| crystal | symmetry | theory | effective mass of electrons at an angle of 16° to [10−1] [m_e] | effective mass of electrons at an angle of 9° to [101] [m_e] | b-axis electron effective mass [m_e] |
|---|---|---|---|---|---|
| Rb3Ca2UO6 | C2/m | r2SCAN+U | 3.9 | 5.1 | 6.3 |